Calculated properties

[RPBE on r²SCAN geometries] Si2 Zr1 (Cmcm), vacancy-assisted Ir migration, on Zr's site, paired with a Zr vacancy, axes c < a < b (remark: not checked against measurements; an upper bound; activation energies built on it missed their lab check): migration energy along [100] = 3.60 eV, in-plane (010) migration barrier, upper bound = 3.75 eV, maximum saddle-point energy of the dopant-moving jumps, with the lowest dopant–vacancy pair as zero = 1.94 eV